Calculated properties

- Ag3VSe4 in P-43m: r2SCAN shear modulus G 8 GPa, Young's modulus of elasticity 21 GPa
- CuV3O8 in P-1: r2SCAN+rVV10 shear modulus G 41 GPa, Young's modulus of elasticity 100 GPa
- Ba2Pa2O7 in Fd-3m: r2SCAN+rVV10 shear modulus G 55 GPa, Young's modulus of elasticity 144 GPa
- RbNbO3 in Pm-3m: PBEsol shear modulus G 123 GPa, Young's modulus of elasticity 303 GPa
- Sc7Ti22TaW3N33 in Cm: r2SCAN shear modulus G 182 GPa, Young's modulus of elasticity 448 GPa
- Hf2Cr2C3 in C2/m: r2SCAN shear modulus G 145 GPa, Young's modulus of elasticity 349 GPa
- CaLuYO4 in Pnma: r2SCAN shear modulus G 74 GPa, Young's modulus of elasticity 189 GPa
- LaGe in Cmcm: r2SCAN shear modulus G 41 GPa, Young's modulus of elasticity 102 GPa
- K5BaPd9Se12 in Fmm2: r2SCAN shear modulus G 8 GPa, Young's modulus of elasticity 23 GPa
- CsCuSnO3 in C2/c: r2SCAN+rVV10 shear modulus G 12 GPa, Young's modulus of elasticity 32 GPa
- CsYCdSe3 in Cmcm: r2SCAN+rVV10 shear modulus G 18 GPa, Young's modulus of elasticity 44 GPa
- Cu2Mg9Zn14Te24 in Pm: r2SCAN shear modulus G 20 GPa, Young's modulus of elasticity 52 GPa
- KTi4N5 in R-3m: r2SCAN shear modulus G 125 GPa, Young's modulus of elasticity 309 GPa
- Cd2Al4S7 in Cmm2: r2SCAN+rVV10 shear modulus G 25 GPa, Young's modulus of elasticity 63 GPa
- Pd3Zn in Pm-3m: r2SCAN shear modulus G 35 GPa, Young's modulus of elasticity 99 GPa
- ordered Sn0.5Ge2.5As in R3m: r2SCAN+rVV10 shear modulus G 37 GPa, Young's modulus of elasticity 92 GPa